DFT results

Formula & Space group & Case & Functional & Result \\
\hline
Y6Co3Ni & Cm & (20-1) surface & DFT (r2SCAN) & specific surface energy 1.0 J m-2 \\
sodium barium aluminum oxide (NaBaAlO₃) & No. 15 & - & DFT (r2SCAN) & E_form -2.8 eV atom⁻¹ \\
nickel indium oxide (NiIn₃O₆) & No. 54 & - & r²SCAN+U & ρ 6.81 g/cm^3; formation energy ΔEcp relative to the most competing phases 79 meV/atom \\
calcium platinum gallium oxide (CaPtGa₂O₅) & No. 56 & - & DFT (r2SCAN) & volume per atom 12 A^3/atom \\
Ti3PtP2 & Pnma & - & r²SCAN+rVV10 & volume per atom 15 A^3/atom \\
MnInO(AsO₄) & No. 14 & - & r²SCAN+U+rVV10 & volume per atom 12 A^3/atom \\
chromium hafnium oxide (CrHfO₅) & No. 52 & - & r²SCAN+rVV10 & ρ 5.90 g/cm^3; formation energy ΔEcp relative to the most competing phases 27 meV/atom; cohesive energy Ec 6.13 eV atom⁻¹ \\
β′-As₂Te₃ & No. 11 & (001) surface & r²SCAN+D4 & valence band maximum below the vacuum level 4.9 eV \\